First-principles data

TiB2 in P6/mmm, #191, interstitial osmium (Os(i)) diffusion by RPBE on r2SCAN geometries (remark: not checked against measurements; may not be converged with the cell's size) -> solution energy at the highest saddle (against bulk Os) 12.33 eV
Ta in Im-3m, Rh migration by the interstitial mechanism by PBEsol on r2SCAN geometries (remark: not checked against measurements) -> solution energy at the highest saddle (against bulk Rh) 3.15 eV